First-principles data

ordered Hf$_{0.75}$Zr$_{0.25}$O$_2$ (space group Amm2), -0.8% strain applied along the [100] axis by PBEsol -> maximum first-shell bond length around zirconium 2.078 Å, mean ε$_{trans}$ 0.278 %
L10 NiFe (space group P4/mmm) by PBE -> density of states N(E) averaged over approximately E$_F$ ± 0.2 eV 0.620 states/eV per atom, Fermi velocity averaged over the Fermi surface 4.703 10⁵ m/s, spin polarisation in the vicinity of the Fermi level -31.15 %, largest atomic spin magnetic moment 2.577 μ_B [measured: Fe0.5Ni0.5 (alloy, Fm-3m): ordered moment 2.6 μB (for Fe, neutron diffraction and magnetometry)]
GaNbO4 (space group P-4m2) by LDA -> computed energy gap 2.4 eV
CsKPdBr$_4$ (space group Pmmm) by PBE (remark: without LO-TO splitting) -> ω$_{max}$(Γ) 237 cm⁻¹
ordered In$_{0.5}$Ga$_{0.5}$Se (space group P3m1), -1.5% strain applied along the [11$\bar{2}$0] axis by PBEsol+D3(BJ) -> atomic volume 25 Å^3/atom
HfVSi8C10 (space group Cm) by PET-OMat-S (machine-learned potential) -> lowest q = 0 optical phonon frequency ν$_{opt}$ (minus sign if imaginary) 118.4 cm⁻¹
GaS, 2D sheet by PBEsol -> a-axis lattice constant 3.560 Å, height difference Δz between the highest and lowest atoms 4.615 Å, maximum first-shell bond length around gallium 2.434 Å
MgZn$_5$O$_6$ (space group P3m1), -1% strain applied along the [1$\bar{1}$00] axis by PBEsol (remark: doubtful) -> uniaxial stress σ (positive in tension) -1.102 GPa
ordered Si$_{0.5}$Sn$_{0.5}$ (space group P6$_3$mc), +1% biaxial (0001) strain at constant perpendicular cell length by LDA -> strain energy per atom 2.581 meV per atom, average in-plane stress (tensile positive) 1.526 GPa
Hf$_3$Ta$_2$Se$_8$Te$_2$ (space group P3m1), under 0.5 GPa by r²SCAN+D3(BJ) -> density of states N(E) averaged over approximately E$_F$ ± 0.4 eV 0.344 states/eV per atom
Al$_3$V$_3$N$_8$ (space group P$\bar{6}$), constrained to the Ga$_3$V$_3$N$_8$ lattice by PBE (remark: doubtful: the gap is so narrow that the bands may be crossed or inverted) -> computed smallest direct gap 0.476 eV
ordered Ge$_{1.5}$Si$_{1.5}$C (space group Pmm2) by AM05 -> computed energy gap 0.0 eV
minrecordite (CaZnC$_2$O$_6$) by PBEsol -> formation enthalpy -1.9 eV/atom
ordered Hg$_{0.2}$Zn$_{0.8}$Te (space group I$\bar{4}$) by PBE -> computed energy gap 0.8 eV
ordered Mg$_{0.375}$Zn$_{0.625}$Te (space group Pm) by MACE-MPA-0+D3(BJ) (machine-learned potential) -> compression modulus 26 GPa
HgPBr (space group Cm) by r²SCAN+D3(BJ) -> density of states N(E) averaged over approximately E$_F$ ± 0.2 eV 0.080 states/eV per atom